α-cristobalite SiO2(101) with a single-silanol density of 4.9 nm⁻², band of the O-H stretch of weakly hydrogen-bonded OH bonded to Si (the lower in wavenumber of 2 such; one mode per cell) at the reacting site before the step O-H* + BCl3 → O-BCl2* + HCl, cell covering 1.6 square nanometres | r2SCAN+rVV10 | average length of the stretching bonds: 0.968 Å | longitudinal Cartesian force constant between the bonded atoms: 47.1 eV/Å² | d(H···O): 2.30 Å